Task: estimate the r²SCAN+rVV10 result for the reaction La-O-H* + Ti(OMe)4 → La-O-Ti(OMe)3* + MeOH (next cycle's ligand exchange; following O-H* + LaCp3 → O-La(C5H5)2* + CpH and then O-La(C5H5)2* + H2O → O-La(C5H5)(OH)* + CpH and then O-La(C5H5)(OH)* + H2O → O-La(OH)2* + CpH; the grafted La is bonded to two O and two OH of the surface) on hydroxylated α-cristobalite SiO2(101) (single silanols, 4.9 OH/nm²) (periodic cell with a 1.63 nm² cross section) (remark: this method missed its lab check on barriers; the starting surface has a lower form).
Answer: activation energy from the adsorbed state 0.77 eV, saddle-point energy relative to the reactant asymptote -1.65 eV, ΔE‡_rev (adsorbed products → TS) 0.24 eV and overall E_a (max. rise from any state to a later state, incl. desorption) 1.29 eV

Q: What does r²SCAN+rVV10 give for the etch step (*Ge)2(*GeH)Ge• + CH3Cl(g) → (*Ge)2(*GeH)GeCl + CH3(g) (the dangling bond taking Cl from CH3Cl) on Ge(100)-(2×1), with one H on each dimer atom (1.28 nm² cell) (remark: this method missed its lab check on barriers; semilocal DFT tends to lower or remove radicals' barriers)?
A: The activation energy from the adsorbed state is 0.46 eV, the saddle-point energy relative to the separated-reactant asymptote is 0.21 eV, the ΔE‡_rev (adsorbed products → TS) is 0.40 eV and the overall E_a (max. rise from any state to a later one, incl. desorption) is 0.46 eV.